Simulation summary

According to HSE06 hybrid DFT, a Fe-for-Si substitution (FeSi) in zincblende Si0.5Ge0.5 (an ordered alloy, charge -1, spin 5/2, about Td symmetry, nucleus: Ge with 4 Si at 2.39 to 2.40 Å, 6.06 Å from the atom with the most spin, mean of 12 alike) (remark: the ground state is unsure) has a spin density integrated over the atom's Voronoi cell of 0.016 electrons, a site-projected net spin of s character (PAW sphere) of 0.002 electrons, a l = 1 component of the spin population in the atom's PAW sphere of 0.008 electrons and an integrated d spin density inside the atomic PAW sphere of 0.001 electrons. According to rev-vdW-DF2, the reaction Rh(cod)(Cp)* + O* → Rh(cod)* + cyclo[CH(O)CHCHCHCH]* on Rh(100) (cod: 1,5-cyclooctadiene) (remark: this method puts whole depositions too far uphill) has a ΔE of reaction with adsorbates at infinite separation of -1.74 eV. At the r2SCAN meta-GGA level, Bi substituted at the W position in non-crystalline W39Si23N38 (sample mean, one value per site) (remark: not checked against measurements; a learned potential made the glass; some hops differ from the host atom's; only 2 sites gave a value; sites were chosen for an easy hop of the host's atom) shows a defect-pair binding energy with a neighbouring V_W (positive: attractive, negative: repulsive) of 1.79 eV and an activation energy offset from tungsten self-diffusion by vacancy hopping (migration energy difference minus vacancy binding energy) of -1.65 eV. At the dielectric-dependent r2SCAN hybrid on r2SCAN geometries level, interstitial B at the 90° Shockley partial in C (Fd-3m) (Burgers vector 1/6⟨112⟩, line along ⟨110⟩, glide plane (111), core structure: glide set, with the double-period reconstruction, one defect per 10.1 Å of line) (remark: the same calculation in r2SCAN missed its lab check in Si) shows a segregation energy from the bulk (charge state -1) to the dislocation core (charge state 0), Fermi level at mid-gap, sign chosen so that positive means attraction of 7.10 eV. At the HSE06 hybrid DFT level, a Zn-for-Al substitution complexed with a vacancy on the Al sublattice (ZnAl–VAl) in w-AlN (charge 0, spin 1, about Cs symmetry, nucleus: N with 2 Al at 1.85 Å and 1 Zn at 1.98 Å, 3.51 Å from the atom with the most spin) (remark: the ground state is unsure; may be spin-contaminated) shows a principal component of A(¹⁴N) with the smallest absolute value of 6.99 MHz, an intermediate-magnitude principal value of the ¹⁴N hyperfine tensor of 7.30 MHz, a largest-magnitude principal value of the ¹⁴N hyperfine tensor of -45.8 MHz and a core-polarization contribution to the ¹⁴N isotropic hyperfine coupling constant of 17.4 MHz. According to RPBE//rev-vdW-DF2, the reaction CH3CH2CH2CH3* → CH3CH2CH2CH2* + H* on Al/Ru-terminated RuAl(110) (remark: not checked against measurements) has a ΔE of reaction with adsorbates at infinite separation of 0.18 eV. At the HSE06 hybrid DFT level, a C-for-O substitution complexed with a La-for-Hf substitution (CO–LaHf) in HfO2 (Pca2_1) (charge 0, spin 1/2, on the O site with 4 Hf at a mean 2.18 Å, about C1 symmetry, nucleus: O with 4 Hf at 2.13 to 2.40 Å, 2.52 Å from the atom with the most spin) (remark: the electron may be partly the host's own) shows a ¹⁷O principal hyperfine coupling constant (smallest in magnitude) of -15.1 MHz, a principal component of A(¹⁷O) with the second-largest magnitude of -15.3 MHz, a largest-magnitude principal value of the ¹⁷O hyperfine tensor of -38.4 MHz and a core correction A_1c to the ¹⁷O Fermi-contact hyperfine coupling of 6.00 MHz. According to r2SCAN+rVV10, a single Al adatom on Ta(100) (remark: this method missed its lab check on metal adatoms) has an E_ad, free-atom reference (negative for exothermic adsorption) of -4.537 eV. According to HSE06 hybrid DFT, Pca2₁ ZrO2 with 3.12% Al on cation sites and 1.56% Cl on anion sites (fully relaxed, one Zr31AlO63Cl special quasirandom structure (SQS), single-domain, x_1 along the long axis and x_3 along P, with P referenced to fluorite) (remark: not checked against measurements) has a stiffness coefficient C44 of 86 GPa, a stiffness coefficient C55 of 66 GPa and a stiffness coefficient C66 of 108 GPa. At the PBEsol ΔSCF on r2SCAN+rVV10 geometries level, an N atom (in C2H6N; bonded to 2 C, and to Si of the surface) of reacted Ti(NMe2)4 (split into C6H18N3Ti (on N and Si) and C2H6N (on Si)) on bare β-Si3N4 (0001) surface (surface coverage 0.67 nm⁻²) (remark: not checked against measurements; the surface is metastable, as it has a lower form; other products may be lower) shows a N 1s binding energy minus that of N bonded to 2 C and Ti in gas-phase Ti(NMe2)4 of 0.99 eV. At the ωB97X-D3(BJ) level, gaseous Hf(NiPr2)(OMe)3⁺ (doublet, cation of: (diisopropylamido)trimethoxohafnium) shows a Hf Hirshfeld charge of 0.87 e, a Hirshfeld fragment charge, NiPr₂ of 0.53 e, a stockholder (Hirshfeld) charge per MeO ligand of -0.13 e, an integrated spin density on the Hf atom (Hirshfeld partitioning) of 0.02, a Hirshfeld spin density on the diisopropylamido (NiPr2) ligand of 0.96 and a Hirshfeld spin population on each methoxy ligand of 0. According to RPBE//rev-vdW-DF2, CH3N(a) → CH2N(a) + H(a) on the Pt(111) facet has a forward activation barrier from the adsorbed reactant of 1.37 eV. At the rev-vdW-DF2 level, substitutional Hf at the Ni site 1.6 Å below the Ni/Si-terminated NiSi(010) surface (lattice constants ordered b < a < c, hafnium displaced from the site upon relaxation) (remark: this method missed its lab check on pure metals; metastable, as a structure with a displaced host atom lies lower) shows a substitution energy of Hf for Ni relative to solid Hf and ferromagnetic bulk Ni of 0.70 eV and a seg. energy (ref. like site at depth 5.0 Å, negative favors this site) of -1.46 eV. According to HSE06 on r2SCAN geometries, an O atom (bonded to 4 Zn at 1.94 to 2.08 Å) in amorphous Ga-Zn oxide (Ga:Zn = 1:2) (defect-free, quenched sample 3) (remark: such values missed their lab check; a learned potential made the glass) has a ¹⁷O quadrupolar coupling constant C_Q of 2.61 MHz. According to r2SCAN meta-GGA, an O atom (neighbours Zn at 1.91 Å (which has 4 O), Zn at 2.00 Å (4 O), In at 2.15 Å (5 O), In at 2.27 Å (4 O); 2.49 Å from the defect) at an O vacancy with one H 3.9 Å away (charge 0; as H on metal; the missing O was bonded to 1 In and 3 Zn; the metals nearest to the vacant site are In at 1.9 Å, Zn at 1.9 Å, In at 2.4 Å, In at 2.6 Å and Zn at 3.2 Å) in amorphous In-Zn oxide (In:Zn = 1:2) (remark: a learned potential made the glass; it may ionize in a larger cell; this form is never the stable one in HSE06) has a spin-up minus spin-down s-electron count in the atomic PAW sphere of 0.007 electrons and a p contribution to the atom's net spin in its projector augmented-wave (PAW) sphere of 0.068 electrons. At the r2SCAN meta-GGA level, F-43m InP containing 3.1×10²⁰ cm⁻³ of Sb_P defects (1.56% of P sites) (regular array of uncharged dopant atoms, r2SCAN+rVV10-optimized cell of the undoped host, spin-orbit effects omitted) (remark: not checked against measurements) shows a no. of free carriers per dopant (host conduction or valence band) of 0.00.